{"formula": "Ti3Pd5", "sg": "P4/mmm, No. 123", "xc": "r²SCAN+D3(BJ)", "volume [Å³ per atom]": 15.1}
{"formula": "Zr5FePt2 (100)", "sg": "Pbam, No. 55", "case": "10.7 Å film", "xc": "rMS-RPBEl", "density of states within about 0.2 eV of the Fermi level [states/eV per atom]": 0.794}
{"formula": "Ba3RuN3", "sg": "P6_3/m, No. 176", "case": "neutral interstitial N (N_i), 28-atom cell", "xc": "SOGGA", "density of states within about 0.4 eV of the Fermi level [states/eV per atom]": 0.640}
{"formula": "SrCaPt2Al6", "sg": "Amm2", "xc": "BLYP", "volume [Å³ per atom]": 21.6}
{"formula": "ZrW2", "sg": "P6_3/mmc, No. 194", "xc": "PBEsol", "elastic constant C33 [GPa]": 347.5, "elastic constant C44 [GPa]": 68.97, "Poisson's ratio (Hill average)": 0.333, "longitudinal speed of sound in a polycrystal [km/s]": 4.921, "transverse speed of sound in a polycrystal [km/s]": 2.464, "elastic Debye temperature [K]": 313.0}
{"formula": "In4HgSeTe2", "sg": "P2/m, No. 10", "xc": "N12", "density of states within about 0.4 eV of the Fermi level [states/eV per atom]": 0.388}
{"formula": "Co2Rh3PtNi2", "sg": "Cm, No. 8", "xc": "HSE06", "remark": "doubtful: it includes the strain energy of another functional's geometry", "energy of mixing from Co5PtNi2 and Rh5PtNi2 in the Cm structure [meV/atom]": -81.85}
{"formula": "NbSi (001)", "sg": "P2_13, No. 198", "case": "5.0 Å film", "xc": "r2SCAN", "work function [eV]": 3.86}
{"formula": "KCrS2 (11-20)", "sg": "P-3m1, No. 164", "case": "5.4 Å film", "xc": "PBEsol", "work function [eV]": 3.25}
{"formula": "Nb6FeSn2", "sg": "P31m", "case": "Cd substituting for Sn, 1 in 6", "xc": "BLYP", "density of states within about 0.4 eV of the Fermi level [states/eV per atom]": 0.888}
{"formula": "IrAlO4", "sg": "Cmmm", "xc": "r2SCAN", "elastic Debye temperature [K]": 617.3}
{"formula": "AgHg2AlTe4", "sg": "I-42m, No. 121", "case": "Pb atom occupying an Ag lattice site (Pb_Ag), 1 in 4", "xc": "LDA", "remark": "doubtful: it includes the strain energy of another functional's geometry", "substitution energy [eV]": 0.64}